Q: What does DFT (r2SCAN) give for PdYAs2 (No. 12)?
A: The lattice parameter along the a axis is 5.754 angstrom, the b is 5.759 angstrom and the unit-cell edge length c is 9.946 angstrom.

Q: What does DFT (r2SCAN) give for RhFeBaAs2 (No. 119)?
A: The lattice parameter along the a axis is 4.007 angstrom and the unit-cell edge length c is 12.82 angstrom.